Computed values

HSE06 gives Ag2Ga2Se3S [C2] a mean atomic volume of 24.2 Å^3/atom.
r²SCAN+rVV10 gives Tl6Si2O7 [P-3, trigonal] a bulk modulus of 24 GPa.
r²SCAN+rVV10 gives TlPrTe2 [R-3m, rhombohedral] a shear modulus μ of 20 GPa and an E of 50 GPa.
r²SCAN+rVV10 gives Ta2Te2Se [C2/m] a heat of formation of -0.57 eV atom⁻¹.